Calculated properties

Within r2SCAN+D3(BJ), tantalum at the niobium position in NbPt5Pd2 (space group I4/mmm) (substitution level 1/5) is found to have an energy of substitution of -0.26 eV.
Within SevenNet-l3i5 (machine-learned potential), ordered Mg0.25Hg0.25Zn0.5S (space group Cm) is found to have an incompressibility of 58 GPa.
Within DFT-r2SCAN, Au3Ag2In (space group Pmmn) is found to have a unit-cell parameter a of 4.852 angstrom, a b of 8.673 angstrom, a c of 5.143 angstrom, a volumetric mass density of 14.14 g/cc, an average nearest-neighbor distance ⟨dNN⟩ of 2.883 angstrom and a separation of the closest pair of atoms of 2.880 angstrom.
Indium at the magnesium position in Mg3Pd2AuGa3 (space group P-62m) (substitution level 1/9) was studied in DFT-r2SCAN (remark: doubtful), where its density of states within about 0.4 eV of the Fermi energy equals 0.272 states/eV per atom.
Neutral hafnium on the cobalt site in Hf5Co2Au (space group I4/mcm) (periodic cell with 32 atoms) was studied in HSEsol, where its density of states within about 0.4 eV of the Fermi energy equals 0.643 states/eV per atom.
A 2D form of Hf2Sn2PtSe10 (space group Cm) (2-layer slab) was studied in r2SCAN+rVV10, where its valence band maximum below the vacuum level equals 6.01 eV.
Within DFT-PBEsol, silver at the aluminum position in manganese aluminum (space group Pm-3m) (substitution level 1/16) is found to have an energy of substitution of 1.87 eV.
the (110) V3GaC surface (space group Cmcm) (11.3 Å thick film) was studied in DFT-HSE06, where its density of states within about 0.2 eV of the Fermi energy equals 0.346 states/eV per atom.
CsVSSe2 (space group P-1) was studied in PET-OMat-S (machine-learned potential), where its Hill-averaged shear modulus GH equals 8.10 GPa, its Young's modulus E in the Hill approximation equals 20.97 GPa, its polycrystalline Poisson's ratio ν (Hill average) equals 0.295, its vL (polycrystal) equals 2.648 km/s, its polycrystalline shear wave velocity equals 1.429 km/s and its θD^el equals 150.7 K.
Sc2TiZn3 (space group P4/mmm) was studied in DFT-r2SCAN, where its density of states within about 0.2 eV of the Fermi energy equals 0.835 states/eV per atom.
Within DFT-PBEsol, the (010) Ge2Si2C surface (space group Cm) (7.2 Å thick film) is found to have a surface energy σ of 1.31 J m⁻².
A substitutional arsenic impurity (14-fold site) in wolfram (space group Pm-3n) (substitution level 1/32) was studied in DFT-PBEsol, where its density of states within about 0.4 eV of the Fermi energy equals 0.478 states/eV per atom.
Within HSE12s, the (001) dibarium silicide surface (space group Pnma) (10.0 Å thick film) is found to have a theoretical band gap of 0.25 eV.
Mn substituting for Mo (next to 4 Mo and 4 Nb) in Nb2WMo4 (space group R3m) (1 in 16) was studied in DFT-HSE06 (remark: doubtful: it includes the strain energy of another functional's geometry), where its energy of substitution equals 2.20 eV.
Within HISS, the (001) surface of KInS (space group Cmcm) (12.0 Å film) is found to have a theoretical band gap of 1.28 eV.
Within DFT-r2SCAN, the (11-20) CdZn2Se2Te surface (space group P3m1) (4.2 Å thick film) is found to have an electron affinity of 3.27 eV.
Within rMS-RPBEl, a film, in (110) orientation, of ScAuZnAl (~9 Å thick, outermost Zn replaced by Cd) is found to have a vacuum work function of 4.00 eV.
Within r2SCAN+D3(BJ), the (10-10) IrCu3 surface (space group P63/mmc) (9.0 Å thick film) is found to have a theoretical band gap of 0.00 eV.
the (110) ScTi2Ru3 surface (space group P4/mmm) (8.7 Å thick film) was studied in PET-MAD-S 1.6 (machine-learned potential), where its surface energy σ equals 2.64 J m⁻².
Within DFT-r2SCAN, Rh8Co (space group I4/mmm) (remark: not the ground state) is found to have an E_f of 0.03 eV/atom.
Ge substituting for Bi (site 3 of 4) in BiBr (space group P-1) (1 in 16) was studied in DFT-r2SCAN (remark: doubtful: it includes the strain energy of another functional's geometry), where its energy of substitution equals 1.16 eV.
The (001) surface of CrB-type SrGe (space group Cmcm) (18.6 Å film) was studied in r2SCAN+SOC, where its surface energy σ equals 0.57 J m⁻².
Within r2SCAN+SOC, RbSmC2O6 (space group C2/c) is found to have a max. atomic spin moment ms of 4.808 μ_B and a maximum absolute local orbital moment of 0.620 μ_B.
Within SevenNet-0 (machine-learned potential), a neutral mercury vacancy in CaHg2 (space group P6/mmm) (Hg-rich limit, 36-atom supercell) is found to have a formation energy of 0.57 eV.